Calculated properties

Sc2NS in R3m, No. 160
functional: PET-OMat-S (machine-learned potential)
formation energy from the elements: -1.9 eV per atom